We ran DFT-r2SCAN on a Ga atom (with a share of the trapped electrons; neighbours O at 1.85, 1.87 and 1.90 Å; nearest metal In at 2.65 Å; 1.79 Å from the defect) at an O vacancy (charge 0; the missing O was bonded to 3 In and 1 Ga; nearest metals In at 1.7 Å, Ga at 1.8 Å, In at 2.4 Å, In at 2.6 Å and Zn at 3.3 Å) in underdense amorphous InGaZnO$_4$ of density 5.53 g/cm³ (remark: not checked against measurements; a learned potential made the glass; with the core hole its sign may differ) and found that its Ga 1s binding energy shift in the initial-state approximation, relative to the Ga mean in the pristine film is -0.05 eV and its initial-state Ga 1s core-level binding energy shift relative to the same atom in the defect-free structure is 0.20 eV.
When Ga on Hf's site in HfZrO4 (Pc) (polar orthorhombic phase, Hf and Zr in alternate (001) planes, charge -2, spin 1/2, about C1 symmetry, nucleus: O with 1 Ga at 1.96 Å, 1 Hf at 2.07 Å and 1 Zr at 2.09 Å, 1.96 Å from the atom with the most spin) is calculated with r2SCAN on HSE06 geometries (remark: this charge is never the stable one; the sign means little, as η is near 1), the nuclear quadrupole coupling constant of ¹⁷O is -2.42 MHz.
When a shorted FeCAP made of (001)-oriented Pca21 Hf$_{0.5}$Zr$_{0.5}$O$_2$ and Mo(110) electrodes (t = 8 cation layers, ordered alloy, bcc Mo strained to film, monodomain, abrupt interfaces, P = 0 for cubic fluorite, +1/2 O per outermost cation at top interface, P down (away from top)) is calculated with LDA on r2SCAN+rVV10 geometries (remark: not checked against measurements; includes any change in the interface's reconstruction), the energy relative to the stoichiometric interface (O$_2$ reference at 0 K, uncorrected) is -4.42 eV per O added.
When polar orthorhombic (Pca21) Hf0.5Zr0.5O2 with Sc on 6.25% of the cation sites and compensating vacancies on 1.56% of the O sites ((111) film at -3% biaxial strain, one quasi-random Hf15Zr15Sc2O63 cell) is calculated with r2SCAN+rVV10, the ρ is 8.243 g/cm^3 and the ω$_{eff}$ of the polar phonons is 322 cm^-1.
When CN adlayer on Si-terminated TaSi$_2$(10$\bar{1}$2) (periodic surface cell of 1.53 square nanometres) is calculated with RPBE//rev-vdW-DF2 (remark: not checked against measurements; the surface itself rearranges; at best metastable in rev-vdW-DF2), the mean formation energy per adsorbate at 9.2 per nm², referenced to CH$_4$(g), NH$_3$(g) and H$_2$(g) is 2.96 eV.
We ran rev-vdW-DF2 on the elementary step SiH$_3$* → SiH$_2$* + H* on the Si-terminated (210) surface of TiSi (cell with b < c < a) (remark: not checked against measurements) and found that its ΔE$_{rxn}$ (species adsorbed separately) is 0.07 eV.
We ran RPBE on O diffusion along the symmetrical [1$\bar{1}$0] tilt boundary (Σ = 3, (112) boundary plane) in face-centred cubic Al (remark: the same calculation in r2SCAN missed its lab check) and found that its ΔE$_{sub}$ of O relative to the most stable O state there is 0.39 eV and its energy of the O interstitial relative to the lowest-energy O configuration there is 0.00 eV.
We ran ωB97M-V//r2SCAN+rVV10 on TaCl$_5$ adsorbed on β-Si$_3$N$_4$(0001) carrying 6.0 F atoms and 6.0 NH groups per square nanometre (adsorbed as the whole molecule, 0.67 per square nanometre) (remark: not checked against measurements) and found that its adsorption energy (negative if bound) is -0.83 eV.
We ran r2SCAN-D4//ωB97X-D3(BJ) on the splitting of a free COBr$_2$ molecule into neutral COBr and Br fragments (remark: not checked against measurements) and found that its BDE(0 K) is 2.50 eV.
When MoO2Cl2 adsorbed on a full inhibitor layer of acetylacetone (enol) (bound by Hacac → C5H7O2* + H*; 0.7 per nm²) on amorphous SiO2 with 4.1 OH per nm² (1.45 nm² cell) is calculated with ωB97M-V//r2SCAN+rVV10 (remark: not checked against measurements; one patch of a glass that a learned potential made; the slab has a lower form), the non-dissociative adsorption energy (negative if bound) is -0.93 eV.
We ran TASK on r2SCAN geometries on bulk ZnO (P63mc) in which calcium occupies 2.78% of the zinc positions (impurity density 1.2×10²¹ cm⁻³) (regularly spaced neutral dopants, constrained to the pristine r2SCAN cell, no SO coupling) (remark: not checked against measurements) and found that its conduction electron group velocity as a fraction of the undoped band's at the filling level for one electron per dopant atom, corrected for folding by the dopant superlattice is 1, its unfolded CB spectral weight at E$_F$ assuming 1 e⁻ per dopant is 96 %, its Ca character of the conduction band at the Fermi level corresponding to one electron per dopant is 0.3 % and its fraction of the conduction band on the replaced host atom prior to doping, at the filling level for one electron per dopant is 1.2 %.
When gaseous GaMe2(dmp) (name: (3-dimethylaminopropyl)dimethylgallium) is calculated with ωB97M-V//ωB97X-D3(BJ), the cation relaxation energy (E$_{relaxed}$ − E$_{neutral}$ geometry) is -1.05 eV.
We ran DLPNO-CCSD(T)/CBS//B3LYP-D4 plus ωB97M-V/SMD solvation on the aqueous cleavage of the Si-N bond of Si(OH)3-NH2 (a cluster model of silicon nitride) by OH⁻ (4 further explicit waters, etchant at 1 mol/L, associative path) (remark: this method missed its lab check; in ωB97M-V/SMD it lies below a neighboring minimum, so is no barrier from that side) and found that its ΔG(TS3, H transfer) vs. separated reactants at 25 °C is 1.0 kJ/mol.
We ran r2SCAN+rVV10 on the reaction [C5H4N]* + HfCl4 → Cl* + [C5H4N]HfCl3* at a full inhibitor layer of pyridine (bound by pyridine → C5H4N* + ½ H2; 4.6 per nm²) on clean molybdenum (110) surface (1.54 nm² periodic slab model) and found that its Hf–N distance of the forming or breaking bond in the activated complex is 2.77 Å, its Hf–Cl distance of the forming or breaking bond in the activated complex is 4.95 Å, its Cl–Mo distance of the forming or breaking bond in the activated complex is 3.32 Å and its N–Mo distance of the forming or breaking bond in the activated complex is 2.13 Å.
When the gas-phase dissociative ionization e⁻ + ZrF3Cl → ZrF3⁺ + Cl + 2 e⁻ is calculated with CCSD(T)//ωB97X-D3(BJ) (remark: not checked against measurements), the thermochemical reaction threshold ΔE(0 K) is 13.02 eV.
When a C atom (bonded to 3 H and Si; one of 3 alike) of intact adsorbed SiMe3(OMe) on OH-terminated m-HfO$_2$($\bar{1}$11) (terminal OH: 2.3 nm⁻², bridging OH: 2.3 nm⁻²) (adsorbed at an areal density of 0.76/nm²) is calculated with r2SCAN ΔSCF on r2SCAN+rVV10 geometries (remark: not checked against measurements; at best metastable, as a reacted form is lower), the core-level C 1s binding-energy shift (relative to C bonded to 3 H and Si in gaseous SiMe3(OMe)) is 0.03 eV, the initial-state part of the C 1s shift (relative to C bonded to 3 H and Si in gaseous SiMe3(OMe)) is 0.90 eV and the final-state (screening) part of the C 1s shift (relative to C bonded to 3 H and Si in gaseous SiMe3(OMe)) is -0.87 eV.